## NbLi3S3Se (space group R3m)
PET-OMat-S (machine-learned potential) results
bulk modulus B: 11 GPa